First-principles data

formula & space group & case & theory & volume per atom [A^3/atom] \\
\hline
YInN$_{2}$ & P4/nmm, No. 129 & under uniaxial strain of +1.6% in the [110] direction & PET-MAD-S 1.6+D3(BJ) (machine-learned potential) & 13.7 \\